First-principles data

fluorite-type Al2Cu
functional: LDA
density of states within about 0.2 eV of the Fermi energy: 0.275 states/eV per atom
avg. Fermi velocity v_F: 11.55 10⁵ m/s

VTiSi2 [Cmmm]
functional: MS2
density of states within about 0.2 eV of the Fermi energy: 0.591 states/eV per atom
avg. Fermi velocity v_F: 3.665 10⁵ m/s

NiPdSi2 [Pmc2_1]
functional: LDA
density of states within about 0.2 eV of the Fermi energy: 0.265 states/eV per atom

Fe5Ni [C2/m], +2.4% uniaxial strain along [010]
functional: PBE
density of states within about 0.2 eV of the Fermi energy: 0.822 states/eV per atom
spin polarization P close to the Fermi level: -43.97 %
maximum site-projected spin moment: 2.596 μ_B

CsCl-type ruthenium aluminide
functional: PBE
density of states within about 0.2 eV of the Fermi energy: 0.811 states/eV per atom
avg. Fermi velocity v_F: 5.463 10⁵ m/s

TiMg [P-6m2]
functional: PBE
density of states within about 0.2 eV of the Fermi energy: 1.168 states/eV per atom
avg. Fermi velocity v_F: 2.545 10⁵ m/s
energy relative to the CuPt-type phase: 23.65 meV per atom

RhAg [Cmmm]
functional: PBE
density of states within about 0.2 eV of the Fermi energy: 1.321 states/eV per atom
avg. Fermi velocity v_F: 3.469 10⁵ m/s

Hg2SnSe2Te [Imm2]
functional: PBE
density of states within about 0.2 eV of the Fermi energy: 0.303 states/eV per atom

Ti3Al5 [Pmmm], +1.5% (001) biaxial strain
functional: rSCAN
density of states within about 0.2 eV of the Fermi energy: 0.537 states/eV per atom

GeGa2Te4 [I-4m2]
functional: LDA
density of states within about 0.2 eV of the Fermi energy: 0.582 states/eV per atom

Ge3SiC2 [P3m1], P = 0.5 GPa
functional: r²SCAN+rVV10
density of states within about 0.2 eV of the Fermi energy: 0.261 states/eV per atom

ZrMoN2 [P-3m1]
functional: PBE
density of states within about 0.2 eV of the Fermi energy: 0.313 states/eV per atom
avg. Fermi velocity v_F: 3.615 10⁵ m/s

InNaO [P4/mmm], -2.4% biaxial strain in the (001) plane
functional: LDA
density of states within about 0.2 eV of the Fermi energy: 0.202 states/eV per atom
avg. Fermi velocity v_F: 6.022 10⁵ m/s
strain energy: 7.279 meV per atom
mean in-plane stress σ_∥ (positive = tensile): -3.365 GPa

HfTiSi4 [Amm2], +3% biaxial strain in the (001) plane, other dimensions held
functional: PBE
density of states within about 0.2 eV of the Fermi energy: 0.289 states/eV per atom
strain energy: 28.20 meV per atom
mean in-plane stress σ_∥ (positive = tensile): 9.216 GPa

NiCuAl [I4mm], +2% (100) biaxial strain
functional: RPBE
density of states within about 0.2 eV of the Fermi energy: 0.453 states/eV per atom
avg. Fermi velocity v_F: 6.238 10⁵ m/s

TaVCN [Pmm2], ε = +1.5% along [100], all other strain components zero
functional: PBE
density of states within about 0.2 eV of the Fermi energy: 0.687 states/eV per atom
strain energy: 5.335 meV per atom
uniaxial normal stress (compression negative): 11.16 GPa

Zr3CN2 [P-3m1], +1% (0001) biaxial strain
functional: PBEsol
density of states within about 0.2 eV of the Fermi energy: 0.300 states/eV per atom
strain energy: 3.600 meV per atom
mean in-plane stress σ_∥ (positive = tensile): 4.968 GPa

HfZr3Si3Ge [Pm], at the lattice parameters of HfTi3Si3Ge
functional: PBE
density of states within about 0.2 eV of the Fermi energy: 0.224 states/eV per atom

Sr2TiMnO6 [P4/mmm], +2% uniaxial strain parallel to [100]
functional: PBEsol
remark: not the ground state; doubtful
density of states within about 0.2 eV of the Fermi energy: 0.118 states/eV per atom
spin polarization P close to the Fermi level: 68.49 %

LaBiTi2O6 [R32]
functional: SCAN
density of states within about 0.2 eV of the Fermi energy: 0.431 states/eV per atom

Hf2MoN3 [P-3m1], +2.4% (0001) biaxial strain
functional: PBE
density of states within about 0.2 eV of the Fermi energy: 0.514 states/eV per atom
mean in-plane stress σ_∥ (positive = tensile): 6.935 GPa

LiMg [P-6m2]
functional: r2SCAN
density of states within about 0.2 eV of the Fermi energy: 0.443 states/eV per atom
avg. Fermi velocity v_F: 8.892 10⁵ m/s

SrCaTa2O6 [Imm2], -3.6% biaxial strain in the (001) plane, other dimensions held
functional: PBEsol
density of states within about 0.2 eV of the Fermi energy: 0.275 states/eV per atom
strain energy: 44.41 meV per atom
mean in-plane stress σ_∥ (positive = tensile): -16.40 GPa

BaZrIn6 [P4/mmm]
functional: PBEsol
density of states within about 0.2 eV of the Fermi energy: 0.489 states/eV per atom